DFT results

PuH$_{2}$ [#225] by DFT-HSE06 -> calculated energy gap 0.00 eV
CoCuTeO$_{6}$ [#7] by r2SCAN+U -> site-averaged Cu spin moment (incl. induced contributions) 2 μ_B
Ag$_{2}$TeSe$_{4}$ [#55] by r2SCAN+rVV10 -> shortest Se–Se distance 2.30 Å, shortest Te–Se distance 2.72 Å, shortest Ag–Se distance 2.73 Å
PdRh$_{2}$V [#123] by DFT-r2SCAN -> unscreened Drude plasma frequency ħω_p 4.97 eV, minimum Drude plasma frequency over polarization directions 4.84 eV, position of the lowest plasmon resonance 9.23 eV, −ε$_{1}$/ε$_{2}$ at 633 nm 0.31, opaque-surface solar absorptance α$_{sol}$ 28 %, visible light transmittance of a 10 nm film 9 %